Computed values

HSE06 hybrid DFT gives ruthenium diffusing interstitially in zircon-type hafnium(IV) silicate (path: the lowest for long-range travel along one line, charge +2) (remark: a change of spin could lower the barrier; the supercell may bias an open shell's anisotropy; not checked against measurements) a biaxial strain sensitivity of the activation energy for migration, (001) plane, tension positive of -278 meV/% and a strain coefficient of the migration energy under uniaxial tension along [100] of -132 meV/%.